Computed values

| compound | space group | system | method | remark | lowest principal value of the defect elastic dipole, q = +1, Fermi energy at the valence-band maximum (expansion positive) [eV] | intermediate principal value of the elastic dipole tensor (positive = expansive) for charge state +1, Fermi level at the VBM [eV] | largest principal value of the elastic dipole tensor in charge state +1 with the Fermi level at the VBM (positive for lattice expansion) [eV] |
|---|---|---|---|---|---|---|---|
| 4H-SiC | - | Rh incorporated on the Si sublattice, in its lowest form at each charge | HSE06 hybrid DFT | not checked against measurements | 3.4 | 7.3 | 7.3 |
| β-Ga2O3 | C2/m | Mo on Ga's site, in its lowest form at each charge | HSE06 hybrid DFT | the supercell may bias an open shell's anisotropy; not checked against measurements | 4.0 | 4.9 | 7.6 |